vdW-DF2 gives Sn₂CAs₄ (space group Aea2, orthorhombic) a density of states within about 0.4 eV of the Fermi energy of 0.261 states/eV per atom.
HISS gives NiCuN (space group P4/nmm, tetragonal) (external pressure of 12 GPa) (remark: doubtful: it relaxed to a cell whose proportions differ from the given one's by over 8%) a lowest zone-center optical phonon frequency (negative if imaginary) of 17.32 cm⁻¹.
r²SCAN predicts that Ta₃Sn (space group Pm3̄n, cubic) (uniaxially strained by -1% along [111]) (remark: doubtful: the k-mesh, or the interpolation on it, may be too coarse) has an elastic strain energy of -0.027 meV atom⁻¹ and a uniaxial stress σ (positive in tension) of 0.151 GPa.
r²SCAN+rVV10 predicts that AsAt₃ (space group R3̄, rhombohedral) (external pressure of 6 GPa) has an average volume per atom of 32.8 Å³/atom.